Simulation summary

Within r2SCAN+rVV10, Ti2MnIr2CoAl2 (P-4m2) (remark: doubtful: the run may have ended in a false, metastable or unconverged electronic or spin state) is found to have an average DOS within approximately ±0.4 eV of the Fermi level of 0.626 states/eV per atom, an electron spin polarization in an energy window around E_F of -11.33 % and a max. atomic spin moment m_s of 2.865 Bohr magnetons. Within revTPSS, Y3GaN (Pm-3m) is found to have an average DOS within approximately ±0.4 eV of the Fermi level of 0.389 states/eV per atom. A neutral Ga vacancy in Y2ScGa2 (P4/mbm) (30-atom host supercell) was studied in DFT (PBEsol), where its average DOS within approximately ±0.4 eV of the Fermi level equals 1.002 states/eV per atom. Al-site Ga in LaYAl2 (P4/mmm) (1 of 16 replaced) was studied in DFT (r2SCAN), where its average DOS within approximately ±0.4 eV of the Fermi level equals 0.458 states/eV per atom. Within hybrid DFT (HSE06), Pd5In (R32) is found to have an average DOS within approximately ±0.4 eV of the Fermi level of 0.539 states/eV per atom. Within HSE12s, Zr substituting for Y in YPdSn (P-62m) (16.7% Zr) is found to have an average DOS within approximately ±0.4 eV of the Fermi level of 0.294 states/eV per atom. Within BEEF-vdW, a neutral W vacancy in WNi3 (I4/mmm) (36-atom host supercell) is found to have an average DOS within approximately ±0.4 eV of the Fermi level of 0.643 states/eV per atom. A neutral Ta vacancy (site 1 of 3) in Ta7Nb9 (Pm-3m) (32-atom cell) was studied in r2SCAN-L, where its average DOS within approximately ±0.4 eV of the Fermi level equals 1.231 states/eV per atom.